Computed values

1. ordered Al₂Se₁.₅S₀.₅Te (space group C2): GGA-PBEsol formation energy from the elements -0.60 eV atom⁻¹
2. MgCd₅S₄Te₂ (space group Pmm2): r²SCAN formation energy from the elements -0.82 eV atom⁻¹
3. MgPb₃Se₂Te₂ (space group R3m), biaxially strained by -1% in the (101̄0) plane: DSH+SOC calculated band-gap energy 0.38 eV
4. chalcostibite CuSbS₂ (space group Pnma), uniaxially strained by -0.5% along [001]: r2SCAN+rVV10 calculated band-gap energy 0.96 eV [measured: CuSbS2 (Pnma): optical gap 1.5 eV (surface oxidised to antimony oxide, optical measurements)]
5. AgRhMg₄ (space group P4/mmm): r²SCAN lowest zone-centre optic mode frequency (negative when imaginary) 65.70 1/cm
6. ordered CsCdBr₀.₅Cl₂.₅ (space group Cm): DFT-LDA electron band mass 0.38 m0
7. ordered KAuSe₁.₅S₀.₅ (space group Amm2): PET-OMat-S (machine-learned potential) formation energy from the elements -0.60 eV atom⁻¹
8. ordered ZrS₁.₅Te₀.₅ (space group P3m1), biaxially strained by -0.5% in the (0001) plane: r2SCAN+rVV10 lattice constant a 3.726 angstrom, lattice parameter c 12.29 angstrom, mass per unit volume 4.566 g/cm³, avg. NN distance rNN 2.618 angstrom, shortest S–neighbor distance in the first coordination shell 2.534 angstrom, distance from sulfur to the furthest atom in its first coordination sphere 2.581 angstrom
9. GaMnF₆ (space group R3̄): PBEsol+DMFT calculated band-gap energy 2.49 eV
10. ThNBr (space group P4/nmm), -0.5% biaxial strain in the (001) plane: r²SCAN out-of-plane strain ε⊥ for the (001) orientation 1.689 %
11. ordered In₀.₂₅Ga₀.₇₅As (space group Pmm2): GGA-PBEsol formation energy from the elements -0.27 eV atom⁻¹
12. RuPSe (space group P2₁/c), P = 12 GPa: rev-vdW-DF2 (remark: without LO-TO splitting) maximum zone-center phonon frequency (no LO-TO splitting) 424 1/cm